Calculated properties

compound & system & method & Ru-F distance (bond that the reaction breaks) [Å] & Ru-F Mayer bond order (bond that the reaction breaks) & Si-H distance (bond that the reaction breaks) [Å] & Si-H Mayer bond order (bond that the reaction breaks) & Ru-H distance (bond that the reaction forms) [Å] & Ru-H Mayer bond order (bond that the reaction forms) \\
\hline
product-side complex on the gas-phase ligand-exchange pathway from RuH(O)F$_{3}$ + SiH$_{4}$ to RuH$_{2}$(O)F$_{2}$ + SiH$_{3}$F & in the singlet electronic state & ωB97X-D3(BJ) & 2.94 & 0.05 & 3.72 & 0.00 & 1.57 & 0.88 \\